Formula & Case & Functional & Remark & Result \\
\hline
(Zn, Hf)-codoped w-AlN with Zn on 16.7% and Hf on 16.7% of cation sites & (0001) film biaxially strained by +3%, one Al$_{32}$Zn$_{8}$Hf$_{8}$N$_{48}$ SQS, P reversal in 48 f.u., lowest path found, path unconstrained & HSE06 on r2SCAN+rVV10 geometries & not checked against measurements & polarisation switching barrier 56.3 meV per formula unit \\
polar Pca2₁ phase of Hf$_{0.5}$Zr$_{0.5}$O$_{2}$ with 6.25 cat.% Zn and 6.25 cat.% W & unstressed, one Hf$_{14}$Zr$_{14}$Zn$_{2}$W$_{2}$O$_{64}$ SQS, uniform polarization inversion, polar → tetragonal → reversed polar & r2SCAN & not checked against measurements & polarisation switching barrier 38.4 meV per formula unit; ΔE between final and initial polarization states, E$_{final}$ − E$_{initial}$, with dopants kept on their original sites -3.9 meV per formula unit; ferroelectric polarization P$_{s}$ along c, half of the total reversal 2P_s 49.9 μC/cm2 \\
polar o-Hf$_{0.5}$Zr$_{0.5}$O$_{2}$ with 3.12% of the cations replaced by Sr and 1.56% of the O sites left vacant as compensation & (001) film, -1% biaxial strain, Zr$_{16}$Hf$_{15}$SrO$_{63}$ SQS cell, homogeneous polarization switching via Pbcm with O crossing the cation planes & r2SCAN & not checked against measurements & polarisation switching barrier 153.8 meV per formula unit; ΔE between final and initial polarization states, E$_{final}$ − E$_{initial}$, with dopants kept on their original sites 0.8 meV per formula unit; ferroelectric polarization P$_{s}$ along c, half of the total reversal 2P_s 65.4 μC/cm2 \\
polar orthorhombic (Pca21) ZrO2 with Pr on 6.25% of the cation sites and compensating vacancies on 1.56% of the O sites & stress-free, one quasi-random Zr30Pr2O63 cell, uniform polarization reversal with oxygen crossing the cation planes, through Pbcm & r2SCAN+rVV10 & not checked against measurements & polarisation switching barrier 124.1 meV per formula unit; ΔE between final and initial polarization states, E$_{final}$ − E$_{initial}$, with dopants kept on their original sites 4.6 meV per formula unit; ferroelectric polarization P$_{s}$ along c, half of the total reversal 2P_s 65.4 μC/cm2 \\
polar o-HfO$_{2}$ with 12.5% of the cations replaced by Gd and 3.12% of the O sites left vacant as compensation & Hf$_{28}$Gd$_{4}$O$_{62}$ SQS (one configuration), (001) film strained biaxially by 0%, collective polarization reversal with role reversal of polar and spacer layers & r2SCAN+rVV10 & not checked against measurements & polarisation switching barrier 51.7 meV per formula unit; ΔE between final and initial polarization states, E$_{final}$ − E$_{initial}$, with dopants kept on their original sites 46.2 meV per formula unit; ferroelectric polarization P$_{s}$ along c, half of the total reversal 2P_s 42.9 μC/cm2 \\
polar orthorhombic (Pca21) HfO2 with Y on 6.25% of the cation sites and compensating vacancies on 1.56% of the O sites & (111) film at -3% biaxial strain, one quasi-random Hf30Y2O63 cell, uniform polarization reversal through the tetragonal structure & r2SCAN & not checked against measurements & polarisation switching barrier 39.0 meV per formula unit; ΔE between final and initial polarization states, E$_{final}$ − E$_{initial}$, with dopants kept on their original sites 20.9 meV per formula unit; ferroelectric polarization P$_{s}$ along c, half of the total reversal 2P_s 51.0 μC/cm2 \\
(Ga, Lu)-codoped w-AlN with Ga on 8.33% and Lu on 8.33% of cation sites & stress-free, one Al$_{40}$Ga$_{4}$Lu$_{4}$N$_{48}$ SQS, homogeneous ferroelectric reversal along the path through the layered-hexagonal nonpolar reference & HSE06 on r2SCAN+rVV10 geometries & not checked against measurements & polarisation switching barrier 234.8 meV per formula unit \\
polar orthorhombic (Pca21) ZrO2 with Al on 6.25% of the cation sites and compensating vacancies on 1.56% of the O sites, with the dopants filling adjacent cation planes in turn, normal to the polar phase's b axis & stress-free, Zr30Al2O63 cell, uniform polarization reversal through the tetragonal structure & r2SCAN & not checked against measurements & polarisation switching barrier 9.2 meV per formula unit; ΔE between final and initial polarization states, E$_{final}$ − E$_{initial}$, with dopants kept on their original sites -3.0 meV per formula unit; ferroelectric polarization P$_{s}$ along c, half of the total reversal 2P_s 35.3 μC/cm2 \\
wurtzite BeO containing 8.33 at.% zinc relative to total cations & stress-free, one Be$_{44}$Zn$_{4}$O$_{48}$ SQS, homogeneous ferroelectric reversal along the path through the layered-hexagonal nonpolar reference & LDA & not checked against measurements & polarisation switching barrier 311.7 meV per formula unit; ΔE between final and initial polarization states, E$_{final}$ − E$_{initial}$, with dopants kept on their original sites 0.1 meV per formula unit \\
(Mg, Zr)-codoped w-AlN with Mg on 8.33% and Zr on 8.33% of cation sites & Al$_{40}$Mg$_{4}$Zr$_{4}$N$_{48}$ SQS (one configuration), (0001) film strained biaxially by -2%, homogeneous +P to -P or reverse switching through the layered hexagonal structure & LDA & not checked against measurements & polarisation switching barrier 446.2 meV per formula unit; ΔE between final and initial polarization states, E$_{final}$ − E$_{initial}$, with dopants kept on their original sites 5.8 meV per formula unit; ferroelectric polarization P$_{s}$ along c, half of the total reversal 2P_s 135.9 μC/cm2 \\
(Ca, Nb)-codoped w-GaN with Ca on 33.3% and Nb on 16.7% of cation sites & fully relaxed, one Ga$_{24}$Ca$_{16}$Nb$_{8}$N$_{48}$ SQS, lowest unconstrained polarization switching pathway found for 48 f.u. & r2SCAN & not checked against measurements & polarisation switching barrier 30.4 meV per formula unit \\
Hf-doped wurtzite Al$_{0.75}$Sc$_{0.25}$N with Hf on 6.25% of cation sites and charge-compensating vacancies on 2.08% of cation sites & Al$_{32}$Sc$_{12}$Hf$_{3}$N$_{48}$ SQS (one configuration), (0001) film strained biaxially by -3%, homogeneous +P to -P or reverse switching through the layered hexagonal structure & r2SCAN+rVV10 & not checked against measurements & polarisation switching barrier 390.6 meV per formula unit; ΔE between final and initial polarization states, E$_{final}$ − E$_{initial}$, with dopants kept on their original sites 10.7 meV per formula unit; ferroelectric polarization P$_{s}$ along c, half of the total reversal 2P_s 119.8 μC/cm2 \\
Al-doped wurtzite ZnO with Al on 8.33% of cation sites and charge-compensating vacancies on 4.17% of cation sites & fully relaxed, one Zn$_{42}$Al$_{4}$O$_{48}$ SQS, lowest unconstrained polarization switching pathway found for 48 f.u. & LDA & not checked against measurements & polarisation switching barrier 49.1 meV per formula unit \\
(Zn, Sn)-codoped w-AlN with Zn on 8.33% and Sn on 8.33% of cation sites & stress-free, one Al$_{40}$Zn$_{4}$Sn$_{4}$N$_{48}$ SQS, homogeneous ferroelectric reversal along the path through the layered-hexagonal nonpolar reference & r2SCAN & not checked against measurements & polarisation switching barrier 269.2 meV per formula unit; ΔE between final and initial polarization states, E$_{final}$ − E$_{initial}$, with dopants kept on their original sites 2.6 meV per formula unit; ferroelectric polarization P$_{s}$ along c, half of the total reversal 2P_s 131.1 μC/cm2 \\
Sn-substituted Pca2₁ Hf$_{0.5}$Zr$_{0.5}$O$_{2}$, 6.25% of cation sites & (111) thin film, in-plane biaxial strain +2%, one Hf$_{15}$Zr$_{15}$Sn$_{2}$O$_{64}$ quasirandom supercell, homogeneous ferroelectric switching with the path passing through the tetragonal polymorph & r2SCAN & not checked against measurements & polarisation switching barrier 46.5 meV per formula unit; ΔE between final and initial polarization states, E$_{final}$ − E$_{initial}$, with dopants kept on their original sites 5.6 meV per formula unit; ferroelectric polarization P$_{s}$ along c, half of the total reversal 2P_s 41.8 μC/cm2 \\
(Be, Ge)-codoped w-GaN with Be on 25% and Ge on 25% of cation sites & stress-free, one Ga$_{24}$Be$_{12}$Ge$_{12}$N$_{48}$ SQS, homogeneous ferroelectric reversal along the path through the layered-hexagonal nonpolar reference & r2SCAN & not checked against measurements & polarisation switching barrier 462.7 meV per formula unit; ΔE between final and initial polarization states, E$_{final}$ − E$_{initial}$, with dopants kept on their original sites 6.1 meV per formula unit; ferroelectric polarization P$_{s}$ along c, half of the total reversal 2P_s 142.3 μC/cm2 \\
polar orthorhombic Hf$_{0.5}$Zr$_{0.5}$O$_{2}$ (space group Pca2₁) & (101) thin film, in-plane biaxial strain +2%, one Hf$_{16}$Zr$_{16}$O$_{64}$ quasirandom supercell, homogeneous ferroelectric switching with the path passing through the tetragonal polymorph & r2SCAN & not checked against measurements; the tetragonal structure is distorted & polarisation switching barrier 42.0 meV per formula unit; ferroelectric polarization P$_{s}$ along c, half of the total reversal 2P_s 45.7 μC/cm2 \\
polar Pca2₁ phase of HfO$_{2}$ with 3.12 cat.% Ca and 3.12 cat.% W & unstressed, one Hf$_{30}$CaWO$_{64}$ SQS, uniform polarization inversion, polar → tetragonal → reversed polar & HSE06 on r2SCAN+rVV10 geometries & not checked against measurements; probably an upper bound & polarisation switching barrier 59.9 meV per formula unit \\
polar Pca2₁ phase of HfO$_{2}$ with 6.25 cat.% La and 6.25 cat.% Nb & Hf$_{28}$La$_{2}$Nb$_{2}$O$_{64}$ SQS (one configuration), (001) film strained biaxially by +2%, collective polarization reversal with role reversal of polar and spacer layers & LDA & not checked against measurements & polarisation switching barrier 21.7 meV per formula unit; ΔE between final and initial polarization states, E$_{final}$ − E$_{initial}$, with dopants kept on their original sites -3.2 meV per formula unit; ferroelectric polarization P$_{s}$ along c, half of the total reversal 2P_s 48.2 μC/cm2 \\
(Na, Ga)-codoped w-ZnO with Na on 8.33% and Ga on 8.33% of cation sites & stress-free, one Zn$_{40}$Na$_{4}$Ga$_{4}$O$_{48}$ SQS, homogeneous ferroelectric reversal along the path through the layered-hexagonal nonpolar reference & PBEsol & not checked against measurements & polarisation switching barrier 83.6 meV per formula unit; ΔE between final and initial polarization states, E$_{final}$ − E$_{initial}$, with dopants kept on their original sites 4.0 meV per formula unit; ferroelectric polarization P$_{s}$ along c, half of the total reversal 2P_s 83.8 μC/cm2 \\
polar Pca2₁ phase of HfO$_{2}$ with 3.12 cat.% Ba and 3.12 cat.% Mo & unstressed, one Hf$_{30}$BaMoO$_{64}$ SQS, uniform polarization inversion, polar → tetragonal → reversed polar & r2SCAN+rVV10 & not checked against measurements & polarisation switching barrier 54.2 meV per formula unit; ΔE between final and initial polarization states, E$_{final}$ − E$_{initial}$, with dopants kept on their original sites -14.0 meV per formula unit; ferroelectric polarization P$_{s}$ along c, half of the total reversal 2P_s 52.4 μC/cm2 \\
(Mg, Si)-codoped w-AlN with Mg on 8.33% and Si on 8.33% of cation sites & Al$_{40}$Mg$_{4}$Si$_{4}$N$_{48}$ SQS (one configuration), (0001) film strained biaxially by +2%, homogeneous +P to -P or reverse switching through the layered hexagonal structure & LDA & not checked against measurements & polarisation switching barrier 241.5 meV per formula unit; ΔE between final and initial polarization states, E$_{final}$ − E$_{initial}$, with dopants kept on their original sites 2.1 meV per formula unit; ferroelectric polarization P$_{s}$ along c, half of the total reversal 2P_s 126.1 μC/cm2 \\
wurtzite ZnO with Li on 4.17% of the cation sites and compensating vacancies on 2.08% of the O sites & stress-free, one quasi-random Zn46Li2O47 cell, lowest unconstrained path found for polarization reversal in 48 formula units & r2SCAN & not checked against measurements & polarisation switching barrier 52.8 meV per formula unit \\
Sn-substituted Pca2₁ HfO$_{2}$, 6.25% of cation sites & (001) film biaxially strained by +2%, one Hf$_{30}$Sn$_{2}$O$_{64}$ SQS, P reversal in 32 f.u., lowest path found, path unconstrained & PBEsol & not checked against measurements; the path passes a structure below both polar states; its saddle is one of uniform reversal & polarisation switching barrier 8.8 meV per formula unit \\